DFT results

Calculations on the aqueous cleavage of the Si-O bond of Si(OH)3-OTi(OH)3 (a cluster model of a silicate of Ti) by water (helped by H3PO4) (3 further explicit waters, etchant at 1 mol/L, associative path) with LC-ωPBE-D3(BJ)/SMD//B3LYP-D4 (remark: this method missed its lab check; the metal has fewer neighbors than in many solids, so may react far more easily than its film; the metal may hold too few waters; forms with a further bridge, which can be much lower, were left out) yield a largest free energy barrier at 25 °C measured from the reactants or any preceding minimum of 82.3 kJ/mol and a log10 of the reaction rate per bond in 1/s from the Eyring equation at 25 °C with 1 M etchant of -1.6.
Calculations on the reaction HCOOH* → CHOH* + O* on Rh(111) precovered with 3.0 CH2CHCH2 per nm² (1.01 nm² cell) with harmonic transition-state theory on optB88-vdW//rev-vdW-DF2 (remark: the same calculation in rev-vdW-DF2 missed its lab check on clean surfaces' barriers) yield a log10 of the rate constant of the forward reaction in s⁻¹ at 200 °C of 3.4, a log10 of the rate constant of the forward reaction in s⁻¹ at 300 °C of 5.0, a log10 of the rate constant of the forward reaction in s⁻¹ at 400 °C of 6.1, a log10 of the site-normalized backward rate constant in s⁻¹ at unit coverages, 300 °C of 6.6 and a log10 of the reactive sticking coefficient at 300 °C, neglecting site blocking by the layer of -6.8.